First-principles data

We ran SevenNet-l3i5 (machine-learned potential) on MgZnO2 (Ima2) and found that its ΔH_f is -2.0 eV atom⁻¹. We ran DFT-PBEsol on PbAl2SnO6 (R32) and found that its ΔH_f is -2.1 eV atom⁻¹.